First-principles data

Formula & Symmetry & System & Method & Remark & Result \\
\hline
amorphous InZnO_x (In/Zn = 1/2) & - & Zn atom (with a share of the trapped electrons; neighbours O at 2.01, 2.03 and 2.06 Å; nearest metal Zn at 2.40 Å; 1.91 Å from the defect) at an O vacancy holding one H (charge -1; as H on metal; the missing O was bonded to 1 In and 3 Zn; nearest metals Zn at 1.9 Å, Zn at 2.1 Å, In at 2.3 Å, Zn at 2.4 Å and Zn at 2.8 Å) & HSE06 ΔSCF on r2SCAN geometries & not checked against measurements; a learned potential made the glass; it may ionize in a larger cell; metals trap two of the electrons, and in HSE06 such forms are almost never as stable as charge +1; without the cell's charged background, about 0.2 eV higher per unit of positive charge & core-level Zn 2p binding-energy shift (relative to its element's mean in the defect-free film) -0.53 eV \\
amorphous GeSe2 & - & one Ne atom, at one cell's lowest site, centred 3.64 Å from the nearest atom of the undisturbed glass, closest contact Ne to Se 3.65 Å, at rest & r2SCAN+rVV10 & a learned potential made the glass & Bader charge of Ne -0.02 e; largest displacement of an atom of the glass 0.03 Å; strain energy of the glass 0.00 eV \\
surface reaction IrF6(ads) + Si(ads) → IrF5(ads) + SiF(ads) on Ir(211) bearing 3.7 preadsorbed Si per nm² & - & 1.09 nm² of surface per periodic cell & RPBE//rev-vdW-DF2 & it may split as it lands; only an estimate, as no saddle converged & activation barrier from the separately adsorbed reactants 0.48 eV \\
SiH2Cl2* dissociating to SiHCl2* + H* on Co/Si-terminated CoSi(100) at 3.2 Me-amd/nm² & - & 1.56 nm² cell, Me-amd: N,N'-dimethylacetamidinate & harmonic transition-state theory on r2SCAN+rVV10//rev-vdW-DF2 & the same calculation in rev-vdW-DF2 missed its lab check on clean surfaces' barriers; it may split as it lands; the layer has a lower arrangement that the search missed; only an estimate, as no saddle converged; the slab's lower magnetic state isn't used & log10 of the forward rate constant in s⁻¹ (200 °C) 13.0; log10 of the forward rate constant in s⁻¹ (300 °C) 13.1; log10 of the forward rate constant in s⁻¹ (400 °C) 13.1 \\
amorphous phase of ZrO2 & - & reaction Zr-O + HBr → Zr-Br + H-O of one molecule with one Zr-O bond, bond selected as typical, Zr–O distance 2.18 Å, first shell of 7 O for the attacked Zr and 3 Zr for the leaving O, Zr–O–Zr angles involving the bond 102°, 103° & r2SCAN+rVV10 & this method missed its lab check on reaction energies; a learned potential made the glass; other bonds change too; the search is unsure in glasses with a metal; the attacked bond doesn't fully break & free energy of reaction (each gas at 1 bar, 25 °C) 2.22 eV; free energy of reaction (each gas at 1 bar, 400 °C) 2.83 eV; free energy of reaction (each gas at 1 bar, 900 °C) 3.62 eV \\
Cu & Fm-3m & ordered alloy with Y on 1 of 16 Cu sites, neutral Cu15Y cell of symmetry Im-3m, in tension along [110], other stresses relaxed & PBEsol & - & true tensile stress (at 6.8% tensile strain) 3.09 GPa; true tensile stress (at 7.5% tensile strain) 3.01 GPa; true tensile stress (at 10% tensile strain) 2.10 GPa \\
an As vacancy near the interface of Al2O3 on As-terminated In0.5Ga0.5As(001) & - & 3.8 Å into the In0.5Ga0.5As from interface 1, the upper As-terminated (001) face of In0.5Ga0.5As against Al2O3, at a site bonded to 2 Ga + 2 In & HISS & one site in one model; a metastable level in HSE06; includes a wider rearrangement of the stack; not converged with the cell's size; the same calculation in HSE06 missed its lab check & transition level above valence band of In0.5Ga0.5As (0/-1) 0.56 eV \\
w-AlN & - & pair made of Ti at the Al position and Sc at the Al position (Ti_Al–Sc_Al), charge -1, spin 1, about Cs symmetry, nucleus: Ti with 4 N at 2.03 to 2.22 Å, part of the defect and with the most spin & r2SCAN on HSE06 geometries & - & net spin on the atom (in its Voronoi cell) 1.356 electrons \\
amorphous GaZnO_x (Ga/Zn = 1/5) & - & Zn atom (bonded to 4 O at 1.94 to 2.14 Å), pristine structure from quench run 6 & r2SCAN with semicore states & such values missed their lab check; a learned potential made the glass & quadrupole coupling C_Q of ⁶⁷Zn -18.9 MHz \\
4H-SiC & P63mc & Be on C's site, 4H polytype, charge -1, C1 but nearly C3v symmetry & PBEsol at r2SCAN's lattice & - & mean distance from Be to 4 Si neighbours (for the defect's Be) 1.994 Å \\
reaction Ru(CH2CHCHCH2)(PhEt)* → Ru(CH2CHCHCH)(PhEt)* + H* on Ru(0001) precovered with 7.5 O per nm² & - & 1.59 nm² cell, PhEt: ethylbenzene & harmonic transition-state theory on RPBE//rev-vdW-DF2 & the barrier may be far too high, as the path may not begin at the reactant's lowest pose; may be too fast, as any rise to the separated fragments isn't counted & log10 of the reaction probability per collision from the gas (300 °C, if the layer doesn't block it) -20.2 \\
ordered GeSe0.25S0.75 & P-1 & Cu at the Ge position (Cu_Ge), ordered alloy, Wyckoff position 2i with 2 S and 1 Se neighbors at an average distance of 2.48 Å & r2SCAN+rVV10 with HSE06 band edges & less sure for a partly filled d or f shell; this method missed its lab check & transition level above valence band (0/-1) 0.25 eV; transition level below conduction band (0/-1) 1.37 eV \\
TaCl5 on fluorinated r-TiO2(110) with terminal and bridging F densities of 5.2 and 5.2 nm⁻² & - & undissociated, 0.87 molecules/nm² & rev-vdW-DF2//r2SCAN+rVV10 & not checked against measurements; depends on the slab's thickness; the surface is metastable, as it has a lower form & adsorption energy (negative if bound) -0.48 eV \\
cubic Y2O3 & Ia-3 & pair made of interstitial H and Si at the Y position (H_i–Si_Y), charge +2, C1 symmetry, local vibrational mode: the 3rd highest of 7, a bend or wag of H across its bond to O & PBEsol at r2SCAN's lattice & - & harmonic wavenumber 930 cm-1 \\
a-In–Ga–Zn–O with cation ratio In:Ga:Zn = 1:2:1 & - & Zn atom (bonded to 4 O at 1.96 to 2.12 Å), pristine structure from quench run 8 & r2SCAN with semicore states & such values missed their lab check; a learned potential made the glass & quadrupole coupling C_Q of ⁶⁷Zn -22.8 MHz \\
a-InGaZnO4 with 6.9 surface OH sites per nm² & - & band of the Al-O stretch of OH bonded to Al (mixed with the skeletal bend at Ga bonded to five O; the lower in wavenumber of 2 such; one mode per cell) at the reacting site after the step O-AlMe(OiPr)* + H2O → O-Al(OH)(OiPr)* + CH4 (earlier: AlMe2(OiPr) monomer binds at O-H and loses Me as CH4), cell covering 1.2 square nanometres & PBEsol & such values missed their lab check in r2SCAN+rVV10; one small patch, and a learned potential made the glass; the product may have lower forms & harmonic wavenumber 765 cm-1 \\
ZnO(0001) (wurtzite, hydroxylated, 5.6 bridging OH/nm²) & - & I atom (bonded to Zn of the surface; accepting an H bond from O; one of 2 alike) of reacted SiH2I2 (split into SiH2 (on O) and 2 × I (on Zn)), at a coverage of 0.92/nm² & HSE06 ΔSCF on r2SCAN+rVV10 geometries & its lab check passed, but had no case like this; the slab has an unscreened polarization field; the slab's own field lowers the top's lines by roughly 0.2 eV against the substrate's; other products may be lower & core-level I 3d5/2 binding energy (from the vacuum level of the adsorbate-free surface, calibrated to one measured line) 622.46 eV \\
gas-phase ligand exchange RhCl3 + Si(CH3)3(N(CH3)2) → Rh(N(CH3)2)Cl2 + SiCl(CH3)3 & - & - & transition-state theory with Eckart tunneling on PBE0-D3(BJ)//ωB97X-D3(BJ) & not checked against measurements; in ωB97M-V at 300 °C it's limited by collisions, so only an upper bound; a ground state's spin is unsure; needs a change of spin, so may be far slower; overstated, as the saddle lies below the reactants & log10 of the rate constant in cm³ molecule⁻¹ s⁻¹ (100 °C, singlet path, high-pressure limit) -9.6; log10 of the rate constant in cm³ molecule⁻¹ s⁻¹ (200 °C, singlet path, high-pressure limit) -9.5; log10 of the rate constant in cm³ molecule⁻¹ s⁻¹ (300 °C, singlet path, high-pressure limit) -9.6; log10 of the rate constant in cm³ molecule⁻¹ s⁻¹ (400 °C, singlet path, high-pressure limit) -10.1 \\
amorphous In-Ga-Zn oxide (In:Ga:Zn = 1:4:1) & - & O atom (bonded to 1 In and 2 Ga; 3.40 Å from the defect) at an O vacancy (charge +2; the missing O was bonded to 2 Ga and 1 Zn; nearest metals Ga at 1.6 Å, Ga at 2.4 Å, Zn at 2.7 Å, Ga at 3.0 Å and Ga at 3.5 Å) & r2SCAN & such values missed their lab check; a learned potential made the glass; includes a lasting rearrangement of the glass & quadrupole coupling C_Q of ¹⁷O 3.04 MHz; field-gradient asymmetry η 0.37 \\
gas-phase ligand exchange Cu(P(CH3)3)(acac) + SiH2Cl2 → Cu(P(CH3)3)Cl + SiH2ClOC(CH3)(CHC(CH3)(O)) & - & acac: acetylacetonate & ωB97X-D3(BJ) & - & Cu-O distance (reacting bond in the first reactant) 1.99 Å; Cu-O Mayer bond order (reacting bond in the first reactant) 0.83; Hirshfeld charge on the Cu in the first reactant 0.29 e; Si-Cl distance (reacting bond in the second reactant) 2.04 Å; Si-Cl Mayer bond order (reacting bond in the second reactant) 1.18; Hirshfeld charge on the Si in the second reactant 0.35 e \\
Si dangling bond back-bonded to two O and one Ge near the SiO2/Ge(001) interface & - & 1.1 Å into the amorphous SiO2 from interface 2, total charge 0, reaction: Si• + NH3 → Si-NH2 + H & r2SCAN & one path at one site in one model; the bonds that change differ from those named; the released atom ends up bonded, not free; the products have a lower arrangement; only H's modes are counted; not checked against measurements & zero-point correction to the forward barrier (with hydrogen) -0.239 eV; zero-point correction to the forward barrier (with deuterium) -0.169 eV; zero-point correction to the reverse barrier (with hydrogen) -0.061 eV; zero-point correction to the reverse barrier (with deuterium) -0.043 eV; zero-point correction to the reaction energy (with hydrogen) -0.178 eV; zero-point correction to the reaction energy (with deuterium) -0.126 eV \\
*CHNH → *CH + *NH on the Al-terminated (10-11) facet of Ni2Al3 & - & - & harmonic transition-state theory on r2SCAN+rVV10//rev-vdW-DF2 & the same calculation in rev-vdW-DF2 missed its lab check on barriers & log10 of the forward rate constant in s⁻¹ (200 °C) -1.1; log10 of the forward rate constant in s⁻¹ (300 °C) 1.5; log10 of the forward rate constant in s⁻¹ (400 °C) 3.4; log10 of the backward rate constant in s⁻¹ (300 °C, per site at unit coverages) -12.5 \\
the aqueous cleavage of the Hf-O bond of Hf(OH)3-OSi(OH)3 (a cluster model of a silicate of Hf) by acid hydrolysis with H3O⁺ & - & 3 further explicit waters, etchant at 1 mol/L, hydrolysis & ωB97M-V/SMD//B3LYP-D4 & this method missed its lab check; the metal has fewer neighbors than in many solids, so may react far more easily than its film; the metal may hold too few waters; ωB97M-V's barriers on metals are below measured ones; forms with a further bridge, which can be much lower, were left out & gas-phase electronic part of the Gibbs energy barrier at 25 °C 52.6 kJ/mol; continuum solvation part of the Gibbs energy barrier at 25 °C -9.0 kJ/mol; zero-point part of the Gibbs energy barrier at 25 °C 3.7 kJ/mol; thermal enthalpy part of the Gibbs energy barrier at 25 °C -5.1 kJ/mol; entropic (-TΔS) part of the Gibbs energy barrier at 25 °C 11.7 kJ/mol \\
a-In–Ga–Zn–O with cation ratio In:Ga:Zn = 3:1:1 & - & O atom (bonded to 3 In and 1 Zn at 2.11 to 2.18 Å), pristine structure from quench run 8 & r2SCAN with semicore states & such values missed their lab check; a learned potential made the glass & quadrupole coupling C_Q of ¹⁷O 1.46 MHz \\